Within rev-vdW-DF2, trigonal Re<sub>2</sub>TiS<sub>4</sub>Se<sub>2</sub> in #156 is found to have a density of electronic states g(E) within roughly 0.2 eV on either side of the Fermi level of 0.628 states/eV per atom.
Within rev-vdW-DF2, monoclinic Zr<sub>2</sub>TiS<sub>5</sub>Se in #8 (remark: doubtful) is found to have an effective mass of electrons of 0.59 mₑ.
Within PBEsol, hexagonal NiCo<sub>4</sub>Fe in #191 is found to have a compression modulus of 227 GPa.
Within optB88-vdW, monoclinic Mo<sub>2</sub>As<sub>2</sub>P in #8 is found to have a density of electronic states g(E) within roughly 0.4 eV on either side of the Fermi level of 0.281 states/eV per atom.